First-principles data

InGa$_5$Sb$_3$BiAs$_2$ [Pm] by DFT-LDA (remark: doubtful: it includes the strain energy of another functional's geometry) => formation energy referenced to the Pmm2 phases of InGa$_5$Sb$_3$As$_3$ and InGa$_5$Sb$_3$Bi$_3$ 5.976 meV/atom